DFT results

C6H18O6OsP3S6 [C2/c] by r2SCAN+rVV10 -> magnetization 0.025 T